We ran MS0 on the O_i⁰ defect in yttrium ruthenium iodide (Y6RuI10) (space group P-1) (34-atom cell) and found that its net spin magnetisation per cell is 0.001 μB and its maximum local spin moment is 0.198 μB.

When the V_Zn⁰ defect in barium calcium zinc telluride (BaCaZnTe3) (space group Cmcm) (36-atom cell) is calculated with HSE06, the calculated max. energy gap near E_F is 1.402 eV, the calculated HOMO-LUMO gap is 0.000 eV and the maximum local spin moment is 0.540 μB.

We ran HSE06 on a (100) slab of FrLiZnPo2 (space group I-4m2) (4.6 Å film) and found that its E_vac − E_CBM is 2.94 eV.

When MgYO4 (space group Cm) is calculated with PBEsol, the volume is 11.7 Å³ per atom.

We ran HSE06 on a neutral H interstitial in Fr2PdH6 (space group Fm-3m) (36-atom cell) and found that its calculated max. energy gap near E_F is 3.030 eV, its calculated HOMO-LUMO gap is 3.030 eV and its net spin magnetisation per cell is 1 μB.

We ran r²SCAN+SOC on MgZrRhIn (space group F-43m) and found that its m_e* is 0.76 m₀.

When intermetallic Hf3Sc3Au8 (space group Amm2) is calculated with PET-OMAD-S (machine-learned potential), the G_Hill is 54.52 GPa, the E_VRH is 143.0 GPa, the maximum zone-centre phonon frequency ω_max of the modelled cell is 233.6 cm^-1, the ΔE_mix vs. I4/mmm Sc3Au4 and I4/mmm Hf3Au4 is 8.913 meV atom⁻¹, the Poisson's ratio (Voigt–Reuss–Hill average) is 0.312 and the polycrystalline longitudinal sound velocity is 3.720 km/s.

We ran r²SCAN+SOC on a (110) slab of intermetallic Ba2Ca3Ag2 (space group C2/m) (12.6 Å film) and found that its electron work function is 2.49 eV.